Simulation summary

Crystal	Symmetry	System	Functional	Remark	Result
magnesium hafnate	R-3	V(O) defect	the study of a defect in DD-RSH-CAM (with r2SCAN's lattice and size correction)	-	E_C − E_D of the anion vacancy (DD-RSH-CAM) 2.87 eV; defect acceptor level above the VBM (DD-RSH-CAM) 7.11 eV; distance of the deepest charge transition level from the closer band edge, calculated with DD-RSH-CAM 3.76 eV
Ba8As2S5	I4/mmm	neutral S vacancy	r2SCAN+rVV10	-	net moment change per monovacancy (ΔM_vac) 0.00 μB
HgBeO2	I-42d	-	r2SCAN+rVV10	-	B_0 148 GPa
Rb2Sn2O3	I2_13	-	HSE	-	theoretical smallest direct gap 2.07 eV; theoretical fundamental gap including spin–orbit effects 1.94 eV
Ba3Nb6Si4O26	P-62m	-	r²SCAN	-	calculated density 4.55 g/cm3; signed distance to the hull of all other phases (positive above) -14 meV atom⁻¹; E_coh 6.62 eV atom⁻¹
Ti2CN	P4/mmm	-	r²SCAN	-	formation enthalpy -1.50 eV atom⁻¹
Nb4SiSb4	I4/m	-	LDA	-	calculated density 8.33 g/cm3; signed distance to the hull of all other phases (positive above) 198 meV atom⁻¹; density of states at the Fermi level 0.72 per eV per atom
Pd3Au3Zn2Al4	Immm	-	r²SCAN	-	net spin moment 0.00 μ_B/atom
(0 2 1)-oriented Pt3Cu2Ga2 surface	Ibam	-	r²SCAN	-	WF 4.90 eV
Li2CaTiO4	I-42m	-	r²SCAN	-	self-trapping energy E_ST for electrons 0.97 eV; self-trapped electron level depth 2.17 eV; energy level below the CBM of an electron self-trapped on Ti 2.17 eV
bismuth scandium oxide	C2/c	-	G0W0 from r2SCAN (with r2SCAN's spin-orbit coupling added)	-	theoretical smallest direct gap from G0W0 with spin-orbit coupling 4.12 eV; theoretical G₀W₀+SOC gap difference E_g(direct) − E_g(fundamental) 0.16 eV
CoTi3TaO10	P-1	-	r2SCAN+U	-	net spin moment 0.00 μ_B/atom
(1 1 0)-oriented GaAlTeO6 surface	P4_2nm	-	r²SCAN	-	γ_surf 1.43 J m-2
SrHfGe2O7	C2	-	r²SCAN	-	ε_∞ (r2SCAN) 3.38
Li2Co2Ga3	I4/mmm	-	a learned potential, on slabs that it relaxed and DFT didn't	-	weighted surface energy ⟨γ⟩ from the Wulff construction (slabs optimised with an ML potential, not with DFT) 0.79 J m-2; Wulff area fraction of the main facet family from slabs relaxed with a machine-learning potential but not with DFT 54 %; flatness of the Wulff construction from slabs optimized with a machine-learned interatomic potential and not with DFT 2.51; elongation of the equilibrium crystal shape from slabs relaxed with a machine-learned potential rather than DFT 1; Wulff particle sphericity Ψ (surface slabs relaxed by a machine-learning force field, not DFT) 0.77
(0 0 1)-oriented Sc3ON2 surface	Immm	-	r²SCAN	-	WF 1.50 eV
RbLaSi2Te2O12	C2	-	r2SCAN+rVV10	-	shear modulus μ 29 GPa; Young's modulus of elasticity 76 GPa
Sr3GdB3N6	R-3m	-	HSE	-	theoretical smallest direct gap 3.61 eV; theoretical fundamental gap including spin–orbit effects 3.29 eV
(1 1 0)-oriented silver plumbite surface	C2/c	-	r²SCAN	-	γ_surf 0.61 J m-2
YScIr2	Fm-3m	-	r²SCAN	-	calculated density 11.77 g/cm3; E_coh 6.53 eV atom⁻¹; density of states at the Fermi level 0.324 per eV per atom
(1 1 0)-oriented Bi25VO40 surface	C2	-	r²SCAN	-	γ_surf 0.39 J m-2
HgInAlS4	I-4	-	r²SCAN	-	B_0 37 GPa
Y3NiSn2	Pnma	-	r²SCAN	-	formation enthalpy -0.77 eV atom⁻¹
tungsten dinitride	P-6m2	-	r²SCAN	-	shear modulus μ 241 GPa; Young's modulus of elasticity 597 GPa
Ni5Ga2N	Cmmm	-	r²SCAN	-	shear modulus μ 61 GPa; Young's modulus of elasticity 166 GPa
ThScSi3Cl	Cmcm	-	r²SCAN	-	formation enthalpy -0.90 eV atom⁻¹
ScMoO5	C2/c	-	r2SCAN+U	the magnetic order is undecided	net spin moment 0.14 μ_B/atom
K5Ba3Bi4Hf4O24	P-42m	neutral V(O) defect, O-rich	r²SCAN	-	defect formation energy 0.21 eV
Tl2ThBr6	C2/c	-	r2SCAN+rVV10	-	calculated density 6.51 g/cm3; signed distance to the hull of all other phases (positive above) -28 meV atom⁻¹; E_coh 3.74 eV atom⁻¹
B1 yttrium mononitride	-	H(i) defect	r2SCAN, against HSE06's band edges	-	ΔE_form(H_i, q = +1) at the VBM -0.03 eV
CaCu3Al2	Cmmm	(001) surface	RPBE	on the CuAl2 side of (001), next to Al	DFT-RPBE N2 dissociation barrier starting from the gas-phase molecule 1.47 eV
CaSnN2	R-3m	-	r2SCAN+rVV10	-	calculated density 5.98 g/cm3; signed distance to the hull of all other phases (positive above) -126 meV atom⁻¹; E_coh 4.50 eV atom⁻¹